{"formula": "C", "sg": "Fd-3m", "case": "Li on C's site, charge -2, spin 1/2, about C3v symmetry, nucleus: Li with 7 C at 1.70 to 2.40 Å, part of the defect, 1.86 Å from the atom with the most spin", "xc": "HSE06", "⁷Li A-tensor eigenvalue with the smallest absolute value [MHz]": 5.69, "⁷Li principal hyperfine coupling constant of intermediate magnitude [MHz]": 5.69, "largest-magnitude principal value of the ⁷Li hyperfine tensor [MHz]": 24.5}
{"formula": "GaN", "case": "substitutional Al on the Ga site next to a N vacancy (AlGa–VN), net spin moment: 0 μB for charge +3, 1 μB for charge +2", "xc": "DD-r2SCAN", "remark": "one charge is never the lowest (negative U); the pair isn't bound at some charges; such values missed their lab check", "Franck–Condon shift d_FC in charge state +3, from the geometry of charge state +2 [eV]": 0.94, "Huang-Rhys parameter for charge state +3, from the relaxed geometry of charge state +2": 39, "ħΩ (charge +3, +3/+2 configuration coordinate) [meV]": 21, "Franck–Condon shift d_FC in charge state +2, from the geometry of charge state +3 [eV]": 1.03, "Huang-Rhys parameter for charge state +2, from the relaxed geometry of charge state +3": 39, "ħΩ (charge +2, +3/+2 configuration coordinate) [meV]": 24}
{"formula": "gas-phase oxidative addition Ir(C2H4)Cp + N2H4 → Ir(C2H4)(NH2)2Cp", "xc": "ωB97X-D3(BJ)", "ΔS of reaction at 1 bar and 298 K [J/(mol K)]": -177.9, "ΔZPE of reaction [kJ/mol]": 6.5}
{"formula": "monolayer MoS₂ with 5.7 F per nm² added", "case": "recoil ejection of MoF6S2 from the surface, MoF₆S₂ with 1 Mo-S bond to the surface given a translational kick straight out along the normal, its Mo starting 2.59 Å under the highest atom, in a 1.40 nm² cell at 0 K", "xc": "r2SCAN", "remark": "not checked against measurements", "neutral MoF₆S₂ removal energy at frozen geometry [eV]": 0.80}
{"formula": "protonolysis reaction W(CH₃)₆(g) + HCl(g) → W(CH₃)₅Cl(g) + CH₄(g)", "xc": "CCSD(T)//ωB97X-D3(BJ)", "remark": "the same calculation in ωB97M-V missed its lab check on transition metals' reaction enthalpies", "enthalpy of reaction at 298 K [kJ/mol]": -153.2}
{"formula": "aqueous cleavage of the Si-Ge bond of Si(OH)2-Ge on an edge of a ten-atom cage cut from silicon and capped with H, as on a (100) face, with Si elsewhere (a cluster model of SiGe) by water", "case": "+3 explicit H2O, pure H2O, associative", "xc": "LC-ωPBE-D3(BJ)/SMD//B3LYP-D4", "remark": "this method missed its lab check", "free energy of the product complex with respect to the isolated reactants at 25 °C [kJ/mol]": -44.9}
{"formula": "B diffusion along the Σ5 (001) twist grain boundary in bcc W", "xc": "RPBE", "remark": "the same calculation in r2SCAN missed its lab check", "energy of substitutional B relative to the lowest-energy B configuration there [eV]": 1.79, "interstitial boron energy relative to the most stable boron state there [eV]": 0.00}
{"formula": "sapphire (Al₂O₃)", "case": "substitutional Ca on the Al site next to substitutional Cl on the O site (CaAl–ClO), minimum-energy configuration at every charge state", "xc": "HSE06", "remark": "the supercell may bias an open shell's anisotropy; not checked against measurements", "thermodynamic transition level ε(+1/0) relative to the valence band maximum at a hydrostatic volumetric strain of -1.5% [eV]": 0.832, "thermodynamic transition level ε(+1/0) relative to the valence band maximum at a hydrostatic volumetric strain of +1.5% [eV]": 0.856, "defect level E(+1/0) − E_v, (001) biaxial strain of -2% [eV]": 0.876, "defect level E(+1/0) − E_v, (001) biaxial strain of +2% [eV]": 0.616, "(+1/0) charge transition level above the VBM at -1% strain under uniaxial stress along [100], most favorable defect orientation [eV]": 0.872, "(+1/0) charge transition level above the VBM at +1% strain under uniaxial stress along [100], most favorable defect orientation [eV]": 0.824}
{"formula": "amorphous Ga-Zn oxide (Ga:Zn = 1:1)", "case": "O atom (bonded to 2 Ga and 2 Zn; to 2 Ga and 1 Zn without the defect; 3.12 Å from the defect) at an O vacancy (charge +2; the missing O was bonded to 1 Ga and 2 Zn; nearest metals Zn at 2.5 Å, Zn at 2.5 Å, Ga at 2.8 Å, Ga at 3.1 Å and Ga at 3.4 Å)", "xc": "LAK on r2SCAN geometries", "remark": "such values missed their lab check; a learned potential made the glass; includes a lasting rearrangement of the glass", "¹⁷O NMR quadrupolar coupling parameter C_Q [MHz]": -2.56}
{"formula": "Sc-substituted InAs (F-43m, 1.56% Sc occupancy on the In site, 2.8×10²⁰ cm⁻³)", "case": "ordered doping with neutral centers, lattice parameters constrained to undoped r2SCAN+rVV10 values, excluding spin-orbit coupling", "xc": "TASK on r2SCAN geometries", "remark": "not checked against measurements", "Ē_d − E_V of the lowest Sc d level in the CB [eV]": 2.24, "minimum energy of the lowest Sc d level in the CB, measured from the valence band maximum [eV]": 2.17, "top of the lowest Sc d-state band in the conduction band, VBM-referenced [eV]": 2.33, "occupancy of the lowest Sc d level in the conduction band [%]": 0.0, "scandium share of the lowest Sc d band in the conduction band [%]": 57}
{"formula": "amorphous In-Ga mixed oxide with a molar In-to-Ga ratio of 2:1", "case": "Ga atom (bonded to 5 O; 3.74 Å from the defect) at an O vacancy (charge +2; the missing O was bonded to 2 In and 2 Ga; nearest metals In at 2.1 Å, Ga at 2.2 Å, In at 2.2 Å, Ga at 2.5 Å and Ga at 3.7 Å)", "xc": "LAK on r2SCAN geometries", "remark": "such values missed their lab check; a learned potential made the glass", "gallium-71 quadrupolar coupling C_Q [MHz]": 11.4}
{"formula": "surface reaction N₂H₄* → NH₂NH* + H* on the (211) face of iridium at an initial methylcyclopentadienyl (MeCp) coverage of 1.6 nm⁻²", "case": "1.82 nm² surface supercell", "xc": "RPBE//rev-vdW-DF2", "forward barrier E_a,fwd, referenced to the adsorbed reactant [eV]": 0.63, "E_a of the reverse step, with the products adsorbed apart as the reference [eV]": 1.28}
{"formula": "polar orthorhombic (Pca21) ZrO₂ with Tb on 6.25% of the cation sites and compensating vacancies on 1.56% of the O sites", "case": "stress-free, one Zr₃₀Tb₂O₆₃ SQS, homogeneous ferroelectric reversal along the tetragonal-mediated path", "xc": "PBEsol", "remark": "the same calculation in r2SCAN+rVV10 missed its lab check; real films switch at far lower fields", "E_c (intrinsic, max. path slope, forward) [MV/cm]": 7.0, "ideal coercive field from the steepest point of the switching energy profile, backward [MV/cm]": 5.5}
{"formula": "silanol-terminated SiO₂(101) in the α-cristobalite structure, α_OH = 4.9 OH/nm² (single silanols only)", "case": "reaction Ni(CO)4 → Ni(CO)3* + CO (neutral ligand's displacement), surface cell area 1.63 nm²", "xc": "transition-state theory on rev-vdW-DF2//r2SCAN+rVV10", "remark": "not checked against measurements", "log10 of the rate in s⁻¹ per unoccupied site for gas-phase reactant at 1 Torr crossing the barrier at 100 °C": -8.9, "log10 of the rate in s⁻¹ per unoccupied site for gas-phase reactant at 1 Torr crossing the barrier at 200 °C": -6.4, "log10 of the rate in s⁻¹ per unoccupied site for gas-phase reactant at 1 Torr crossing the barrier at 300 °C": -4.8, "log10 of the rate in s⁻¹ per unoccupied site for gas-phase reactant at 1 Torr crossing the barrier at 400 °C": -3.6, "log10 k_ads→TS (k in s⁻¹) at 100 °C": -1.7, "log10 k_ads→TS (k in s⁻¹) at 200 °C": 1.6}
{"formula": "SiH3CH3 adsorbed on Si-terminated CoSi2(111) precovered with 3.4 (EtCp) per nm²", "case": "1.49 nm² cell", "xc": "r2SCAN+rVV10//rev-vdW-DF2", "remark": "the same calculation in rev-vdW-DF2 missed its lab check on clean surfaces; the layer has a lower arrangement that the search missed; the clean surface's cell may differ in width", "adsorption energy difference from the bare surface (positive if weaker) [eV]": -0.04}
{"formula": "unmodified ZrO₂(001) in the monoclinic phase", "case": "ordered monolayer of the alcohol C8H18O (R-OH → RO* + H*, R = octyl, H* on a surface anion)", "xc": "optB88-vdW on rev-vdW-DF2 geometries", "remark": "not checked against measurements; the surface may rebuild to a lower form; a small difference, which magnifies errors", "reaction energy ΔE_r per molecule inserted into the monolayer (from 2.48 to 3.73 molecules/nm², negative if downhill) [eV]": -2.9}